Calculated properties

According to HSE06, triclinic Cs7 In1 Se16 Zn12 in P1 has a theoretical fundamental gap including spin–orbit effects of 3.20 eV.
At the r²SCAN level, MnP-type iron monophosphide shows a theoretical Eg of 0.00 eV.
At the HSE06 level, rhombohedral Ag1 Al2 Au1 O4 in R-3m shows a theoretical minimum direct band gap of 2.68 eV and a theoretical fundamental gap including spin–orbit effects of 1.37 eV.
At the r²SCAN level, monoclinic Al2 Cr1 La3 O9 in C2 shows a site magnetic moment (max.) of 2.31 μ_B, a Js of 0.00 T and a min(E_non-FM) − EFM of -37 meV per magnetic atom.
According to r2SCAN+rVV10, tetragonal Ca4 Sb2 Te1 in I-42d has a net magnetization of 0.00 μ_B/atom.
According to GGA-PBEsol, Li2Ni2Ga2Si in R-3m has an average volume per atom of 12.0 A^3/atom.
According to r²SCAN, monoclinic C2 Hf3 N3 Ti3 in Cm has a G of 155 GPa and an E of 379 GPa.
At the r²SCAN level, the (001) tetragonal C1 Hf1 N1 Sc1 surface in P4/nmm shows a surface energy per unit area of 1.44 J/m2.
According to r²SCAN, the (10-17) rhombohedral C1 Ti3 surface in R-3m has a surface energy per unit area of 2.12 J/m2.
According to r2SCAN+rVV10, monoclinic Cs2 Pt1 S1 Te2 in C2/m has a D_calc of 5.51 g/cm^3, an energy relative to competing phases of 63 meV/atom and a crystal binding energy relative to isolated atoms of 3.51 eV/atom.
At the r2SCAN+U, scaled to measurement level, Ca3Sc2Ge3O12 in Ia-3d shows a photoluminescence (PL) emission energy of divalent manganese from r2SCAN with a Hubbard U correction of 2.20 eV.
At the r2SCAN+rVV10 level, the (001) monoclinic Se4 Te1 surface in Cc (remark: may be polar) shows a surface energy per unit area of 0.26 J/m2.
At the r2SCAN+rVV10 level, tetragonal O2 Ta2 W3 Zr2 in I4/mmm shows a ΔEf of -1.21 eV/atom.
At the r²SCAN level, orthorhombic Si2 Ta1 Zr2 in Immm shows a G of 87 GPa and an E of 221 GPa.
According to r²SCAN, rhombohedral N1 Sc2 in R-3m has a D_calc of 3.60 g/cm^3, an energy relative to competing phases of 49 meV/atom, a crystal binding energy relative to isolated atoms of 5.70 eV/atom and a N(EF) of 0.74 per eV per atom.
At the r²SCAN level, rhombohedral Co3 Si1 Ti2 in R-3m shows a theoretical Eg of 0.00 eV.
According to HSE06, LuCl2 in P63/mmc has a theoretical Eg of 1.39 eV.
According to r²SCAN, the (010) orthorhombic Co1 Ir2 Mo1 surface in Cmcm (remark: on (010), O next to Ir and Mo, H to Ir) has a final-state energy for H2O dissociation onto adjacent sites (r2SCAN) of -0.80 eV.
At the r2SCAN+U level, rhombohedral Cu2 Mo2 Ni3 O10 in R-3m shows a ΔEf of -1.40 eV/atom.
At the r²SCAN level, Ba2BiO2(PO4) in Cmc21 shows a net magnetization of 0.00 μ_B/atom.
According to r²SCAN, rhombohedral Hf2 Mn3 N5 in R-3m has a bulk modulus of 190 GPa.
According to HSE06, triclinic Al3 Ca1 O7 Sc1 in P-1 (carriers: electrons) has a minimum vertical separation between the two lowest conduction bands near the CBM (HSE06, up to 5 eV) of 1.16 eV.
According to r²SCAN, monoclinic Ga5 Os2 Si1 in C2/m (without spin polarization) has a ΔEf of 0.01 eV/atom.
At the r²SCAN level, monoclinic O6 Ti3 V1 in Pc shows a bulk modulus of 219 GPa.
According to r²SCAN, tetragonal As2 Fe4 Si1 in I4/mcm has a ΔEf of -0.01 eV/atom.
According to r2SCAN+rVV10, monoclinic As1 Se1 Te1 in C2/m has a net magnetization of 0.00 μ_B/atom.
According to r2SCAN+rVV10, GeSi2O6 in Pnma has a D_calc of 4.94 g/cm^3, an energy relative to competing phases of 115 meV/atom and a crystal binding energy relative to isolated atoms of 5.95 eV/atom.
At the r²SCAN level, orthorhombic Se3 Th1 Zn1 in Cmcm shows a bulk modulus of 74 GPa.
At the TASK level, Sr2GaTaO6 in I4/m shows a theoretical Eg^dir − Eg (TASK) of 0.00 eV.
At the HSE06 level, tetragonal Al1 Hg1 K1 Pd1 S4 in I-4 shows a theoretical minimum direct band gap of 2.50 eV, a theoretical fundamental gap including spin–orbit effects of 2.26 eV, a D_calc of 4.64 g/cm^3 and an energy relative to competing phases of 114 meV/atom.
At the r²SCAN level, MoReN in P63mc shows a theoretical Eg of 0.00 eV.
At the PBEsol, with faces that a learned potential relaxed and DFT didn't level, hexagonal potassium zinc fluoride in P63/mmc shows an energy of formation of a 5 nm nanocrystal based on surface slabs optimised with an ML potential instead of DFT of -2.475 eV/atom.